DFT results

PBEsol predicts that GaAl₂NSb₂ in Cm, no. 8 has a bulk modulus B0 of 74 GPa. Experimentally, GeO2 (amorphous) has a Poisson's ratio of 0.192 and a transverse speed of sound of 2.21 km/s (290 K). Experimentally, GeO2 (rutile, P42/mnm) has a longitudinal speed of sound of 8.56 km/s (298 K) and a Debye temperature of 773.3 K (293 K, from elastic constants, Hill average of single-crystal elastic constants, ultrasonic pulse). PET-OMAD-S (machine-learned potential) predicts that beta-cristobalite-type germanium oxide in I4̄2d, no. 122 has a C44 of 26.03 GPa, a ν (Hill average) of 0.197, a polycrystalline longitudinal elastic wave velocity vl of 3.845 km s⁻¹, an isotropic aggregate VS of 2.362 km s⁻¹ and a Debye temperature (elastic) of 307.1 K.